Calculations on neutral B_P (site 2 of 4) in AlB2GaP4 [P3m1, trigonal] (32-atom simulation cell, with respect to the elemental phases) with r2SCAN (remark: doubtful: it includes the strain energy of another functional's geometry) yield a formation energy of 1.78 eV.

Calculations on a neutral Fe vacancy (site 3 of 3) in Fe7Ru [P-6m2] (24-atom cell, Ru-rich) with r2SCAN+rVV10 (remark: doubtful: it includes the strain energy of another functional's geometry) yield a formation energy of -1.89 eV.

With r2SCAN, we obtain for a neutral Pd-on-Ru antisite in RuPdSi4 [R-3m] (24-atom cell, from the pure elements) (remark: doubtful: it includes the strain energy of another functional's geometry) a formation energy of 0.02 eV.

Calculations on neutral Li_Ag in Heusler Ag2LiSn [Fm-3m, cubic] (32-atom simulation cell, with respect to the elemental phases) with MACE-MPA-0 (machine-learned potential) yield a formation energy of -0.54 eV.

With r2SCAN, we obtain for a neutral vanadium-on-Zr antisite defect in C15 V2Zr (V-rich limit, 24-atom supercell) a formation energy of 0.57 eV.

Calculations on neutral V_S (next to 1 Cd, 1 Mg and 2 Zn) in Cd2MgS4Zn [Pm, monoclinic] (biaxial strain: -1.2%, strain plane: (001) ({10-10} in the hexagonal basis), cell size: 32 atoms, reference: pure elements) with r2SCAN (remark: doubtful: it includes the strain energy of another functional's geometry) yield a formation energy of 3.58 eV.

With MACE-MPA-0 (machine-learned potential), we obtain for neutral Te_Se (next to 4 Be) in Be2Se2Te3Zn3 [Cm, monoclinic] (30-atom simulation cell, with respect to the elemental phases) a formation energy of 0.39 eV.

With PBEsol, we obtain for neutral V_Fe in FeH6Sr2 [Fm-3m, cubic] (36-atom simulation cell, with respect to the elemental phases) (remark: doubtful: it includes the strain energy of another functional's geometry) a formation energy of 4.31 eV.

With PET-OMat-S (machine-learned potential), we obtain for neutral V_S (next to 3 Sn) in Pt3S2Se6Sn [P3m1, trigonal] (36-atom simulation cell, with respect to the elemental phases) (remark: doubtful: it includes the strain energy of another functional's geometry) a formation energy of 1.09 eV.

Calculations on neutral V_O (site 1 of 3) in GeO8Si3 [Cmmm, orthorhombic] (24-atom simulation cell, with respect to the elemental phases) with r2SCAN (remark: doubtful: it includes the strain energy of another functional's geometry) yield a formation energy of 5.75 eV.

With r2SCAN+D3(BJ), we obtain for neutral V_Ti in S2SnTe2Ti [P3m1, trigonal] (24-atom simulation cell, with respect to the elemental phases) a formation energy of 4.36 eV.

Calculations on a neutral Ag vacancy in Na3AgIn2 [Fd-3m] (24-atom cell, from the pure elements) with SevenNet-0 (machine-learned potential) yield a formation energy of 0.54 eV.